Calculated properties

compound & space group & functional & result \\
\hline
AgCrTiS4 & I212121 & r2SCAN & averaged Ag self-IFC 78 N/m; averaged Cr self-IFC 162 N/m; averaged Ti self-IFC 115 N/m; averaged S self-IFC 139 N/m \\
tetragonal As1 F1 Ra1 Zn1 & No. 129 & r2SCAN & averaged Ra self-IFC 91 N/m; averaged Zn self-IFC 64 N/m; averaged As self-IFC 95 N/m; averaged F self-IFC 56 N/m \\
tetragonal NbF4 (niobium tetrafluoride) & No. 139 & r2SCAN+rVV10 & averaged Nb self-IFC 512 N/m; averaged F self-IFC 146 N/m \\
Zn5Al2S8 & I-4m2 & r2SCAN & averaged Zn self-IFC 112 N/m; averaged Al self-IFC 201 N/m; averaged S self-IFC 157 N/m \\